DFT results

| compound | space group | functional | remark | formation energy referenced to the P3m1 phases of CdHgSSe and CdHgSTe [meV/atom] |
|---|---|---|---|---|
| Cd₃Hg₃S₃TeSe₂ | P31m | hybrid DFT (HSE06) | doubtful: it includes the strain energy of another functional's geometry | -0.593 |